| formula | space group | case | method | peak figure of merit with electrons at 900 K for the lattice scaled from 300 K |
|---|---|---|---|---|
| orthorhombic KBaBiUO7 | Imma, no. 74 | temperature: 300 | derived from AMSET without the carriers' screening of phonons (r2SCAN's bands fitted to HSE06's, with spin-orbit coupling), and from the phonons' Boltzmann equation (r2SCAN) | 0.63 |
| orthorhombic GeO | P2_12_12_1, no. 19 | - | derived from AMSET without the carriers' screening of phonons (r2SCAN's bands fitted to HSE06's, with spin-orbit coupling), and from the phonons' Boltzmann equation (r2SCAN) | 0.38 |